DFT results

- low-density a-InGaZnO4 model with ρ = 4.75 g·cm⁻³, Zn atom (bonded to 4 O; 3.84 Å from the defect) at an O vacancy (charge 0; the missing O was bonded to 1 In and 2 Ga; nearest metals In at 1.6 Å, Ga at 1.6 Å, Ga at 2.5 Å, Ga at 3.3 Å and Ga at 3.6 Å): r2SCAN (remark: such values missed their lab check; a learned potential made the glass; includes a lasting rearrangement of the glass) quadrupole coupling C_Q of ⁶⁷Zn 31.8 MHz, field-gradient asymmetry η 0.17
- amorphous In-Ga-Zn oxide (In:Ga:Zn = 1:1:2), Zn atom (with a share of the trapped electrons; neighbours O at 1.97, 2.00 and 2.01 Å; nearest metal In at 2.53 Å; 2.34 Å from the defect) at an O vacancy holding one H (charge -1; as H on metal; the missing O was bonded to 1 In, 1 Ga and 2 Zn; nearest metals Zn at 2.1 Å, In at 2.3 Å, Zn at 2.3 Å, Ga at 2.5 Å and Ga at 3.4 Å): LAK on r2SCAN geometries (remark: such values missed their lab check; a learned potential made the glass; metals trap two of the electrons, and in HSE06 such forms are almost never as stable as charge +1; includes a lasting rearrangement of the glass) quadrupole coupling C_Q of ⁶⁷Zn 18.3 MHz, field-gradient asymmetry η 0.30